Within PBEsol, ordered ZnGa0.5Al0.5 (C2/m) is found to have a lowest optical phonon frequency at Γ (imaginary shown as negative) of 66.09 cm^-1.

L12 Pt3Sn (Pm-3m) was studied in WC, where its lowest optical phonon frequency at Γ (imaginary shown as negative) equals 92.62 cm^-1.

Within r2SCAN, dimanganese arsenide (P4/nmm) (remark: doubtful) is found to have a lowest optical phonon frequency at Γ (imaginary shown as negative) of 95.50 cm^-1.

Within PBEsol, ZrTiSb (P4/nmm) is found to have a lowest optical phonon frequency at Γ (imaginary shown as negative) of 71.74 cm^-1, an ab-plane electron-phonon resistivity at room temperature of 18.93 μΩ-cm, a phonon-limited resistivity along the c axis at room temperature of 54.44 μΩ-cm, a dimensionless electron–phonon coupling λ_el-ph of 0.221 and an average distance an electron travels between collisions at room temperature of 7.306 nm.

SrPtSeO6 (P312) was studied in BEEF-vdW, where its lowest optical phonon frequency at Γ (imaginary shown as negative) equals 118.8 cm^-1.

Within PBEsol, ZrNb2AlC2 (P6_3/mmc) is found to have a lowest optical phonon frequency at Γ (imaginary shown as negative) of 67.54 cm^-1, an ab-plane electron-phonon resistivity at room temperature of 13.13 μΩ-cm, a phonon-limited resistivity along the c axis at room temperature of 62.96 μΩ-cm, a dimensionless electron–phonon coupling λ_el-ph of 0.236 and an average distance an electron travels between collisions at room temperature of 11.68 nm.

PdPtNi2 (P4/mmm) was studied in HSE06, where its lowest optical phonon frequency at Γ (imaginary shown as negative) equals 129.1 cm^-1.

Within PBEsol, NiCuAl2 (P3m1) is found to have a lowest optical phonon frequency at Γ (imaginary shown as negative) of 98.22 cm^-1, an ab-plane electron-phonon resistivity at room temperature of 8.351 μΩ-cm, a phonon-limited resistivity along the c axis at room temperature of 7.175 μΩ-cm, a dimensionless electron–phonon coupling λ_el-ph of 0.257 and an average distance an electron travels between collisions at room temperature of 13.75 nm.

MgZnGa (I4mm) was studied in MACE-MPA-0 (machine-learned potential), where its lowest optical phonon frequency at Γ (imaginary shown as negative) equals 105.5 cm^-1.

Y2Ni2Te (P-6m2) (-1% biaxial strain in the (0001) plane) was studied in HSE06, where its lowest optical phonon frequency at Γ (imaginary shown as negative) equals -48.34 cm^-1.

Within PET-OMAD-S (machine-learned potential), AgCuSb (F-43m) (-4.5% biaxial strain in the (001) plane) is found to have a lowest optical phonon frequency at Γ (imaginary shown as negative) of 87.30 cm^-1.

Within r2SCAN, K2HgSiS4 (I-42m) is found to have a lowest optical phonon frequency at Γ (imaginary shown as negative) of 34.79 cm^-1.

Within r2SCAN, TaGe (P3m1) (remark: doubtful: it relaxed to a cell whose proportions differ from the given one's by over 8%) is found to have a lowest optical phonon frequency at Γ (imaginary shown as negative) of 62.02 cm^-1.

BaAg2AlSn (Imm2) was studied in PBEsol, where its lowest optical phonon frequency at Γ (imaginary shown as negative) equals 46.80 cm^-1.

ordered Cd0.6Zn0.4S0.2Te0.8 (Cm) ((010) in-plane biaxial strain of -1.2%) was studied in PBEsol, where its lowest optical phonon frequency at Γ (imaginary shown as negative) equals 30.71 cm^-1.

Within MACE-MPA-0 (machine-learned potential), Ti2Co (I4/mcm) is found to have a lowest optical phonon frequency at Γ (imaginary shown as negative) of 101.2 cm^-1.

Within SOGGA, SrMgSb (I4/mmm) (at 8 GPa) is found to have a lowest optical phonon frequency at Γ (imaginary shown as negative) of 72.34 cm^-1.

Zr4CN (Cmmm) ((010) in-plane biaxial strain of +2%) was studied in HSEsol, where its lowest optical phonon frequency at Γ (imaginary shown as negative) equals 79.31 cm^-1.

Within PBEsol, FeSi2 (Fm-3m) (+3.6% biaxial strain in the (001) plane, other dimensions held) (remark: doubtful: differences from other cells or methods may come from unequal k-meshes, smearings or other settings) is found to have a lowest optical phonon frequency at Γ (imaginary shown as negative) of 260.0 cm^-1.

Sc3Ag2Zn (P4/mmm) (same cell size and shape as Sc3Cu2Zn) was studied in MACE-MPA-0 (machine-learned potential), where its lowest optical phonon frequency at Γ (imaginary shown as negative) equals 92.63 cm^-1.

Within LDA, AgInCl4 (I-4) (at 1.5 GPa) is found to have a lowest optical phonon frequency at Γ (imaginary shown as negative) of 38.91 cm^-1.

Within GFN1-xTB (tight binding), ruthenium(IV) oxide (P4_2/mnm) ((110) in-plane biaxial strain of +1.5%) is found to have a lowest optical phonon frequency at Γ (imaginary shown as negative) of 136.4 cm^-1.

MgPb3S4 (C2/m) was studied in r2SCAN, where its lowest optical phonon frequency at Γ (imaginary shown as negative) equals 47.54 cm^-1, its orientationally averaged electronic relative permittivity ε_r,∞ equals 10.22 and its n_avg (long-wavelength limit, mean over directions) equals 3.197.

Hf3Rh2Cu (P4/mmm) was studied in r2SCAN, where its lowest optical phonon frequency at Γ (imaginary shown as negative) equals 56.97 cm^-1.